First-principles data

r2SCAN+D3(BJ)-ATM+SOC run on intermetallic La2AgAl7 (P-4m2, no. 115), Sn-for-Al substitution (site 2 of 5), 1 in every 28 substituted finished: density of states within about 0.4 eV of the Fermi energy = 0.360 states/eV per atom
N12 run on SnTe2 (I4/mmm), Bi substituting for Sn, 1 in 10 finished: density of states within about 0.4 eV of the Fermi energy = 0.556 states/eV per atom
WC run on Sc3SnCN (P-3m1), S substituting for N, 1 in 6 finished: density of states within about 0.4 eV of the Fermi energy = 0.369 states/eV per atom
r2SCAN run on palladium platinum boride Pd2PtB2 (C2, no. 5) finished: density of states within about 0.4 eV of the Fermi energy = 0.155 states/eV per atom, shear modulus (VRH average) = 66.02 GPa, Young's modulus (Voigt–Reuss–Hill average) = 179.1 GPa, mixing energy relative to Pt3B2 and Pd3B2 in the R-3c structure = -22.86 meV atom⁻¹, νH = 0.356, isotropic aggregate VP = 5.021 km s⁻¹